Calculated properties

monoclinic (P21/c) ZrO2 with Gd on 6.25% of the cation sites, Si on 3.12% of the cation sites and compensating vacancies on 1.56% of the O sites, stress-free, one quasi-random Zr29Gd2SiO63 cell / HSE06 on r²SCAN+rVV10 geometries (remark: not checked against measurements) / total energy relative to the ferroelectric orthorhombic phase (Pca21) -51.3 meV per formula unit
charge-compensated Er-doped tetragonal ZrO₂ (P42/nmc) with Er on 18.8% of cation sites and vacancies on 4.69% of O sites, zero external stress, random alloy modelled by one Zr₂₆Er₆O₆₁ SQS / r2SCAN (remark: the same calculation in r2SCAN+rVV10 missed its lab check; the polar phase is strongly distorted; a more distorted form of the stress-free polar phase is lower; the tetragonal cell has distorted in this method; nearer to cubic than to tetragonal) / total energy relative to the ferroelectric orthorhombic phase (Pca21) -64.7 meV per formula unit
non-polar orthorhombic (Pbcn) HfO2 with Ti on 25% of the cation sites, stress-free, one quasi-random Hf24Ti8O64 cell / LDA (remark: not checked against measurements) / total energy relative to the ferroelectric orthorhombic phase (Pca21) 45.1 meV per formula unit
antipolar orthorhombic (Pbca) ZrO2 with Ca on 3.12% of the cation sites and compensating vacancies on 1.56% of the O sites, stress-free, one quasi-random Zr31CaO63 cell / LDA (remark: not checked against measurements) / total energy relative to the ferroelectric orthorhombic phase (Pca21) -11.0 meV per formula unit
tetragonal (P42/nmc) Hf0.5Zr0.5O2 with La on 6.25% of the cation sites, Ge on 3.12% of the cation sites and compensating vacancies on 1.56% of the O sites, stress-free, one quasi-random Zr15Hf14La2GeO63 cell / HSE06 on r²SCAN+rVV10 geometries (remark: the same calculation in r2SCAN+rVV10 missed its lab check) / total energy relative to the ferroelectric orthorhombic phase (Pca21) -11.4 meV per formula unit
antipolar orthorhombic Pbca ZrO₂ with a beryllium cation fraction of 9.38% and a compensating oxygen-vacancy concentration of 4.69% of O sites, zero external stress, random alloy modelled by one Zr₂₉Be₃O₆₁ SQS / HSE06 on r²SCAN+rVV10 geometries (remark: not checked against measurements; a more distorted form of the stress-free polar phase is lower) / total energy relative to the ferroelectric orthorhombic phase (Pca21) -21.9 meV per formula unit
Y/Nb co-doped orthorhombic Pbcn HfO₂ with 3.12% Y and 3.12% Nb on the cation sites, zero external stress, random alloy modelled by one Hf₃₀YNbO₆₄ SQS / HSE06 on r²SCAN+rVV10 geometries (remark: not checked against measurements) / total energy relative to the ferroelectric orthorhombic phase (Pca21) -6.0 meV per formula unit
antipolar orthorhombic (Pbca) ZrO2 with Gd on 6.25% of the cation sites, Ti on 3.12% of the cation sites and compensating vacancies on 1.56% of the O sites, stress-free, one quasi-random Zr29Gd2TiO63 cell / HSE06 on r²SCAN+rVV10 geometries (remark: not checked against measurements) / total energy relative to the ferroelectric orthorhombic phase (Pca21) -4.2 meV per formula unit